## Pd5S2 in C2/c, (20-1) surface
RPBE results
remark: perhaps lowered by a distortion
surface energy γ: 0.37 J/m^2

## N-Nb2O5 in C2/m
r2SCAN results
theoretical E_gap: 2.14 eV
measured: Nb2O5 (phase not stated): band gap 3.49 eV (approximate)

## Ba2AsS3I in Pnma
r²SCAN+rVV10 results
net magnetic moment μ: 0.00 Bohr magnetons per atom

## CePt2Be2N in I4/mmm
r2SCAN results
remark: the magnetic order is undecided
net magnetic moment μ: 0.18 Bohr magnetons per atom